{"formula": "LaCe₂In₂", "sg": "Imm2", "xc": "PET-OMat-S (machine-learned potential)", "remark": "doubtful: the cell and its end members may not have kept one structure", "enthalpy of mixing ΔH_mix from the Immm end members La₃In₂ and Ce₃In₂ [meV atom⁻¹]": 11.24}